compound	symmetry	case	functional	remark	calculated band gap [eV]	observed
Mg2Hg2Se3Te	P3m1	+2% biaxial strain in the (0001) plane	HSE06	-	0.81	-
Cd1 Cu3 Y2	No. 99	-	HSE03+SOC	-	0.00	-
Cd1 Hg4 S1 Te4	No. 44	-	LDA	-	0.00	-
zinc-blende AlN	-	[110]–[001] shear strain: +3.38%	vdW-DF-cx	-	3.10	unstrained AlN (zincblende, F-43m): band gap = 5.34 eV
Ba2 Br6 Rb1 Tl1	No. 146	lattice parameters set to KTlBa2Br6 values	HSE06	-	5.24	-
Nb2 Pd1	No. 129	-	r2SCAN+D3(BJ)-ATM+SOC	-	0.00	-
InZr2Ti	P4/mmm	-	r2SCAN	-	0.00	-
Cd1 O5 Si1 Sn1	No. 15	at a pressure of 4 GPa	HSE06	-	4.37	-
Nb2 Pd3	No. 71	-	HSEsol	-	0.00	-
Zn8SnGe3O16	Cm	-	HSE06	-	2.65	-
As1 Li1 Sr1	No. 187	-	GW (G0W0 from r2SCAN)	-	1.39	-
Ba3 La1 O4	No. 139	-	HSE12s+SOC	-	0.00	-
Ga1 Gd3 O1	No. 221	-3.6% uniaxial strain parallel to [001]	HSE06	not the ground state	0.00	-
As1 Ga3 In1 Sb3	No. 160	-4.5% biaxial strain in (0001), no Poisson relaxation	LDA	-	0.00	-
Ge3 Si1 Sn2	No. 8	-	LDA	doubtful: the gap is so narrow that the bands may be crossed or inverted	0.02	-
Ba1 Cd1 Sn1	No. 44	-	PBEsol	-	0.00	-
Cu1 Sn2 Ti6	No. 189	-	BEEF-vdW	-	0.00	-
C1 Hf1 Sb1 Ta1	No. 186	-	HSE06	-	0.00	-
Mg3 S2 Te2 Zn1	No. 25	-	SOGGA11-X	-	4.51	-
Au1 In1	No. 141	-	r2SCAN+D3(BJ)-ATM	-	0.00	Au1 In1 (phase not stated): band gap = 0 eV (a metal, no gap)
Bi2 Cs1 F7	No. 65	+0.75% uniaxial strain parallel to [001]	SOGGA	-	3.57	-
Ge1 Pd1	No. 198	at a pressure of 15 GPa	LDA	-	0.00	-
Ge2 S1 Se1 Te2	No. 6	-	r2SCAN+rVV10	-	0.00	-
Ga1 Na3 O8 P2	No. 12	-	r2SCAN	-	4.89	-
ordered GaP0.8Sb0.2	No. 160	-	HSE06	-	0.59	-
Sc3 Zn1	No. 139	-	PBEsol	-	0.00	-
Ti4Cr4C3N	I4mm	-	r2SCAN	-	0.00	-
O4 Si1 Ti1	No. 82	+3% biaxial strain in (001), no Poisson relaxation	GW (G0W0 from HSE06)	-	7.34	-
ordered Mg0.875Zn0.125	No. 187	-	SCAN	-	0.00	-
Ag1 B1 S2	No. 12	-	HISS	-	0.00	-
Cs1 Mg1 P1	No. 129	-	LDA	-	1.18	-
As2 Ba1 Ca1 Sr1	No. 36	-	HSE06	-	1.71	-